Simulation summary

With MACE-MPA-0 (machine-learned potential), we obtain for SnSiO4 (space group F-43m) an energy of mixing from SiO2 and SnO2 in the Fd-3m structure of 39.00 meV/atom.

With DFT-HSE06, we obtain for Sn3SiO8 (space group P-4m2) (remark: doubtful: the cell and its end members may not have kept one structure) an energy of mixing from SiO2 and SnO2 in the Fd-3m structure of 25.29 meV/atom.